- the 180° domain wall on (010) in polar orthorhombic (Pca21) ZrO2, with the tetragonal pattern reversed and the polar layers in register, which is locally Pbca, strained across the polar axis by 0% along a and +1.5% along b: LDA on r2SCAN+rVV10 geometries (remark: not checked against measurements) wall energy -13.5 mJ/m², barrier for the whole wall to move one step (with oxygen crossing the cation plane) 211.7 mJ/m²
- 180° domain wall on (010) in polar orthorhombic (Pca21) HfO2, with the tetragonal pattern reversed and the polar layers in register, which is locally Pbca, strained across the polar axis by 0% along a and +3% along b: r2SCAN+rVV10 (remark: not checked against measurements) wall energy -10.9 mJ/m², barrier for the whole wall to move one step (with oxygen staying in its cation tetrahedron) 610.0 mJ/m², field that removes the barrier for the whole wall to move at 0 K (with oxygen staying in its cation tetrahedron) 42 MV/cm, change in polarization across the wall (with oxygen staying in its cation tetrahedron) 99.9 μC/cm², expansion across the wall -2 pm
- 180° DW on (10-10) in wurtzite-type ZnO, zigzag polarity-inversion boundary (IDB*), +3% strain along both axes perpendicular to the polar axis: DFT (r2SCAN) (remark: not checked against measurements) wall energy 133.3 mJ/m², barrier for the whole wall to move one step 145.0 mJ/m², change in polarization across the wall 144.0 μC/cm²
- the 180° domain wall on (11-20) in R3c LiTaO3, the Y wall, at -1% biaxial strain across the polar axis: HSE06 on r2SCAN+rVV10 geometries (remark: not checked against measurements) wall energy 78.1 mJ/m², barrier for the whole wall to move one step 21.8 mJ/m²
- the 180° domain wall on (31-40) in wurtzite CdS, an IDB* with a kink every 3½ cells, whose step moves those kinks, at +3% biaxial strain across the polar axis: HSE06 on r2SCAN+rVV10 geometries (remark: not checked against measurements) wall energy 82.3 mJ/m², barrier for the whole wall to move one step 34.4 mJ/m²